DFT results

With hybrid DFT (HSE06), we obtain for a pair made of a Ti-on-Hf substitution and a Lu-on-Hf substitution (TiHf–LuHf) in m-HfO2 (charge +2, spin 3/2, about C1 symmetry, nucleus: Hf with 7 O at 2.03 to 2.29 Å, 2.29 Å from the atom with the most spin) (remark: hardly checked against measurements for such a metal; the isotropic part lacks core polarization) a hafnium-177 hyperfine interaction tensor eigenvalue closest to zero of -10.1 MHz, a ¹⁷⁷Hf HFC principal value A_ii (second largest in magnitude) of -10.3 MHz and a ¹⁷⁷Hf principal hyperfine coupling constant (largest in magnitude) of -10.6 MHz.